First-principles data

* MnPtGe [Pnma]: r2SCAN meta-GGA mean Bader basin volume (Mn) 11.9 Å³, mean Bader basin volume (Pt) 21.9 Å³, mean Bader basin volume (Ge) 14.7 Å³
* Ta5Mo4Co [P4/mmm]: r2SCAN meta-GGA mean Bader basin volume (Ta) 15.4 Å³, mean Bader basin volume (Mo) 17.6 Å³, mean Bader basin volume (Co) 15.1 Å³
* RbCeON [R3m]: r2SCAN meta-GGA mean Bader basin volume (Rb) 24.8 Å³, mean Bader basin volume (Ce) 16.8 Å³, mean Bader basin volume (O) 16.4 Å³, mean Bader basin volume (N) 17.1 Å³
* Mn₂RhN [R3m]: r2SCAN meta-GGA mean Bader basin volume (Mn) 9.5 Å³, mean Bader basin volume (Rh) 17.3 Å³, mean Bader basin volume (N) 9.8 Å³
* TbB₄ [P4/mbm]: r2SCAN meta-GGA mean Bader basin volume (Tb) 15.2 Å³, mean Bader basin volume (B) 8.9 Å³
* Mg(H2PO4)2·2H2O [P21/c]: r²SCAN+rVV10 mean Bader basin volume (Mg) 4.7 Å³, mean Bader basin volume (H) 1.4 Å³, mean Bader basin volume (P) 2.8 Å³, mean Bader basin volume (O) 16.1 Å³
* YHfZn₁₇ [R3m]: r2SCAN meta-GGA mean Bader basin volume (Y) 16.0 Å³, mean Bader basin volume (Hf) 17.1 Å³, mean Bader basin volume (Zn) 14.8 Å³
* LaIr2Zn2B [P4/mmm]: r2SCAN meta-GGA mean Bader basin volume (La) 21.3 Å³, mean Bader basin volume (Ir) 19.8 Å³, mean Bader basin volume (Zn) 15.0 Å³, mean Bader basin volume (B) 7.8 Å³
* In₄Sn₅ [C2/m]: r2SCAN meta-GGA mean Bader basin volume (In) 25.8 Å³, mean Bader basin volume (Sn) 28.3 Å³
* Sr3Ir2Zn4 [C2/m]: r2SCAN meta-GGA mean Bader basin volume (Sr) 20.0 Å³, mean Bader basin volume (Ir) 31.8 Å³, mean Bader basin volume (Zn) 21.7 Å³
* Y₄PBr₆ [Pbam]: r²SCAN+rVV10 mean Bader basin volume (Y) 15.9 Å³, mean Bader basin volume (P) 30.6 Å³, mean Bader basin volume (Br) 37.2 Å³
* Sc₂Ru₂C₃ [C2/m]: r2SCAN meta-GGA mean Bader basin volume (Sc) 10.2 Å³, mean Bader basin volume (Ru) 16.6 Å³, mean Bader basin volume (C) 11.4 Å³